Task: estimate the DFT (r2SCAN) result for Mg2Hg8SeS9 (space group P-4).
Answer: electronic permittivity by r2SCAN 7.97

Q: What does r²SCAN+rVV10 give for tetragonal Mg$_{2}$SeS (space group P4/mmm, No. 123)?
A: The density is 3.51 g/cm³, the energy above competing phases is 22 meV/atom and the cohesive energy is 3.92 eV/atom.

Q: What does DFT (r2SCAN) give for Li3Ta2VO6 (space group Cmcm)?
A: The shear modulus is 118 GPa and the Young's modulus is 289 GPa.

Task: estimate the DFT-PBEsol result for rhombohedral Zr$_{2}$CN (space group R$\bar{3}$m, No. 166).
Answer: formation energy -1.47 eV per atom

Task: estimate the DFT (r2SCAN) result for TaCoNi2 (space group I4/mmm).
Answer: volume 12.1 Å³ per atom

Task: estimate the DFT (r2SCAN) result for the (001) monoclinic Ta$_{17}$Zn$_{5}$ surface (space group P2/m, No. 10).
Answer: adsorption energy of whole H2O in r2SCAN -0.40 eV

Q: What does DFT (r2SCAN) give for orthorhombic Pt$_{11}$Ge$_{6}$ (space group Imm2, No. 44)?
A: The formation energy is -0.37 eV per atom.

Task: estimate the DFT (r2SCAN) result for tetragonal Cu$_{11}$O$_{3}$ (space group I$\bar{4}$m2, No. 119) (remark: the magnetic order is undecided).
Answer: largest atomic moment 0.15 μB, magnetisation 0.02 T, size of the spin polarisation at Fermi level 1 % and lead of parallel spins over the best other order 2 meV per magnetic atom